Computed values

We ran AM05 on cubic caesium cadmium bromide (remark: doubtful) and found that its harmonic average of the effective mass of holes over crystal directions is 1.175 mₑ.
When KYSO (space group P2/m) is calculated with PBEsol, the harmonic average of the effective mass of holes over crystal directions is 0.523 mₑ, the polycrystalline shear modulus in the Voigt-Reuss-Hill approximation is 37.62 GPa, the Hill-averaged Young's modulus is 91.64 GPa, the highest phonon frequency at q = 0 for the cell used in the calculation is 439.2 cm^-1, the Hill-averaged Poisson ratio is 0.218 and the longitudinal sound speed in the polycrystalline material is 5.545 km s⁻¹.
We ran LDA on a sheet of Sn2S3Se (space group Cm) (2 layers) and found that its harmonic average of the effective mass of holes over crystal directions is 0.451 mₑ.
When Hf2ZrS4TeSe (space group Cm) is calculated with vdW-DF-C09, the harmonic average of the effective mass of holes over crystal directions is 0.418 mₑ and the ΔE_mix vs. C2/m Hf2ZrS4Se2 and C2/m Hf2ZrS4Te2 is 3.805 meV/atom.
We ran PBE on Al4PAs2Sb (space group Pmm2) and found that its harmonic average of the effective mass of holes over crystal directions is 0.354 mₑ, its polycrystalline shear modulus in the Voigt-Reuss-Hill approximation is 38.10 GPa, its Hill-averaged Young's modulus is 95.63 GPa, its highest phonon frequency at q = 0 for the cell used in the calculation is 403.1 cm^-1, its Hill-averaged Poisson ratio is 0.255 and its Vickers hardness HV from an empirical formula is 5.754 GPa.
We ran PBE on Na3AgLi4S4 (space group P-43m) and found that its harmonic average of the effective mass of holes over crystal directions is 0.817 mₑ, its polycrystalline shear modulus in the Voigt-Reuss-Hill approximation is 13.54 GPa, its Hill-averaged Young's modulus is 36.27 GPa, its highest phonon frequency at q = 0 for the cell used in the calculation is 341.9 cm^-1, its ΔE_mix vs. F-43m NaLiS and F-43m AgLiS is 3.159 meV/atom and its Hill-averaged Poisson ratio is 0.339.
We ran PBEsol on BaSeS (space group Cc) (remark: doubtful) and found that its harmonic average of the effective mass of holes over crystal directions is 1.378 mₑ.
We ran r2SCAN+D3(BJ)-ATM on fergusonite yttrium orthoniobate (space group C2/c) and found that its harmonic average of the effective mass of holes over crystal directions is 1.828 mₑ.
When In2SeS (space group R3m) is calculated with PBE+D3(BJ), the harmonic average of the effective mass of holes over crystal directions is 0.212 mₑ, the polycrystalline shear modulus in the Voigt-Reuss-Hill approximation is 15.66 GPa, the Hill-averaged Young's modulus is 39.63 GPa, the c11 is 69.54 GPa and the c12 is 22.41 GPa.
We ran PBEsol on MgCd2Zn2Te5 (space group Imm2) and found that its harmonic average of the effective mass of holes over crystal directions is 0.207 mₑ, its polycrystalline shear modulus in the Voigt-Reuss-Hill approximation is 16.14 GPa, its Hill-averaged Young's modulus is 43.09 GPa, its Hill-averaged Poisson ratio is 0.335 and its longitudinal sound speed in the polycrystalline material is 3.478 km s⁻¹.
When MgZnIn4O8 (space group F-43m) is calculated with r2SCAN+D4 (remark: doubtful), the harmonic average of the effective mass of holes over crystal directions is 1.649 mₑ.
When W3MoSe4Te4 (space group Pm) is calculated with PBEsol, the harmonic average of the effective mass of holes over crystal directions is 1.042 mₑ.